Computed values

Rh2SiTa [I4/mmm]; DFT (r2SCAN); shear modulus: 52.7 GPa; tensile modulus: 148 GPa; Poisson's ratio: 0.40; crystal density: 12.1 g/cm3; B: 257 GPa; universal anisotropy factor AU: 8.0
AcClFI [R3m]; r2SCAN+rVV10; in-plane (ab) hole effective mass: 1.2 mₑ; c-axis hole mass mh,c: 43 mₑ
Ce2CsNiS5 [Immm]; DFT (r2SCAN); unsigned quadrupole coupling constant (QCC) of Ni: 31.3 MHz; highest pure quadrupole resonance frequency of nickel: 15.7 MHz
Ge4Ir4Sr3 [I-43m]; DFT (r2SCAN); per-atom electron population of the occupied Ir(5d) states: 8.2; occupied Ir 5d band centre relative to EF: -2.87 eV; per-atom electron population of the occupied Ge(4s) states: 1.5; occupied Ge 4s band centre relative to EF: -9.10 eV; per-atom electron population of the occupied Ge(4p) states: 3.1; occupied Ge 4p band centre relative to EF: -3.33 eV